Calculated properties

Within GGA-PBEsol, MgCo$_{6}$Ge$_{6}$ in P6/mmm is found to have an E$_{form}$ of -0.31 eV atom⁻¹. Within DFT-LDA, Ti2NbN3 in P-1 is found to have a N(E) within ~0.4 eV of E$_{F}$ of 0.418 states/eV per atom. Within GGA-PBEsol, a (100)-oriented surface of CaMnO$_{3}$ in Pnma (7.9 Å thick) (remark: not the ground state) is found to have a surface formation energy of 1.18 J/m^2. A neutral S vacancy in a sheet of Al2SeS (36-atom cell) was studied in HSE06 hybrid DFT, where its CBM depth below vacuum equals 4.15 eV. The (100) surface of HfO2 in P42/nmc (10.7 Å film) was studied in GGA-PBEsol, where its CBM depth below vacuum equals 1.93 eV. In the lab, HfO2 (phase not stated) shows an electron affinity of 2.5 eV. A (0001)-oriented surface of α-Co in P6$_{3}$/mmc (5.9 Å thick) was studied in GGA-PBE, where its magnetization M equals 1.72 μ_B/atom. Bi2TaNbO8 in Pm was studied in GGA-PBEsol (remark: doubtful: the cell and its end members may not have kept one structure), where its formation energy referenced to the Pmn21 phases of BiTaO$_{4}$ and BiNbO$_{4}$ equals -0.515 meV/atom. A neutral vacancy on the Sr sublattice in SrGa$_{2}$H$_{2}$ in P$\bar{3}$m1 (40-atom host supercell, chemical potentials taken from the elemental phases) was studied in DFT-LDA (remark: doubtful: it includes the strain energy of another functional's geometry), where its energy of formation equals 3.74 eV. Within GGA-PBEsol, Ga$_{5}$AlP$_{3}$As$_{3}$ in Pm is found to have a calculated band gap of 1.13 eV. Within MACE-MPA-0 (machine-learned potential), neutral C in an interstitial position in HfTiGe$_{2}$Si$_{2}$ in F222 (36-atom host supercell, chemical potentials taken from the elemental phases) is found to have an energy of formation of 1.43 eV. Within GGA-PBE, a neutral vacancy on the O sublattice (site 3 of 4) in tohdite (HAl$_{5}$O$_{8}$) (28-atom host supercell, chemical potentials taken from the elemental phases) is found to have an energy of formation of 6.68 eV. ZrTiO$_{4}$ in Pnc2 was studied in GGA-PBE, where its average high-frequency dielectric constant equals 5.948 and its isotropically averaged refractive index n(λ → ∞) equals 2.439. Experiment gives ZrTiO4 (Pbcn) a refractive index of 2.2 (film, at 500 nm). Within GGA-PBEsol, InGaAlP$_{3}$ in Imm2 is found to have an average electron effective mass of 0.12 m_0. A neutral vacancy on the N sublattice (next to 3 Sc and 3 Y) in YScN$_{2}$ in P$\bar{1}$ (24-site supercell) was studied in DFT-LDA, where its mean outward relaxation of the nearest neighbours around the defect equals 0.071 Å and its maximum host-atom displacement equals 0.111 Å. Within optB88-vdW, a two-dimensional structure of WMoSeTe$_{3}$ in P2$_{1}$/m (2L) is found to have a calculated band gap of 1.13 eV. Within GGA-PBE, a two-dimensional structure of HgZnCl$_{4}$ is found to have a unit cell dimension a of 3.810 Å, a thickness between the outermost atoms of 2.880 Å and an average distance from Hg to its 6 nearest neighbors of 2.702 Å.